Compound, Symmetry, Case, Functional, "Near-Fermi-level density of states (DOS, window half-width ≈ 0.4 eV) [states/eV per atom]"
Ca3LaSi8, P-4m2, "Al substituting for Si (site 1 of 4), 6.25% Al", PBE, 0.316
ZrAs₂, Pnma, -, PBEsol, 0.191